{"compound": "wurtzite-structure AlN containing 16.7 at.% magnesium and 16.7 at.% hafnium relative to total cations", "system": "(0001) film, -2% biaxial strain, one Al32Mg8Hf8N48 SQS", "method": "DFT-r2SCAN", "remark": "not checked against measurements", "a lattice parameter [Å]": 3.175, "lattice parameter c [Å]": 5.141}
{"compound": "Pca2₁ Hf0.5Zr0.5O2:N (9.38% anion-site substitution, 4.69% of O sites vacant for charge compensation)", "system": "fully relaxed Hf16Zr16O55N6 supercell, one special quasi-random structure", "method": "r2SCAN+rVV10", "remark": "not checked against measurements; a more distorted form of the stress-free polar phase is lower", "a lattice parameter [Å]": 5.215, "lattice constant b [Å]": 5.076, "lattice parameter c [Å]": 5.082}
{"compound": "wurtzite AlN with Mg on 8.33% of the cation sites and Si on 8.33% of the cation sites", "system": "(0001) film at +3% biaxial strain, one quasi-random Al40Mg4Si4N48 cell", "method": "DFT-PBEsol", "remark": "not checked against measurements", "a lattice parameter [Å]": 3.212, "lattice parameter c [Å]": 4.888}
{"compound": "rock-salt Ga0.75Sc0.25N doped with 4.17 at.% Lu (cation basis)", "system": "fully relaxed Ga34Sc12Lu2N48 supercell, one special quasi-random structure", "method": "DFT-r2SCAN", "remark": "not checked against measurements", "a lattice parameter [Å]": 4.325}